Computed values

a-InGaZnO4 (cooling rate 3 K/ps), Zn atom (bonded to 4 O; 3.47 Å from the defect) at an O vacancy (charge 0; the missing O was bonded to 1 Ga and 2 Zn; nearest metals Zn at 1.5 Å, Ga at 1.7 Å, Zn at 1.9 Å, Zn at 3.2 Å and Zn at 3.5 Å) | HSE06 on r2SCAN geometries (remark: such values missed their lab check; a learned potential made the glass) | ⁶⁷Zn quadrupole coupling constant (C_Q): 27.2 MHz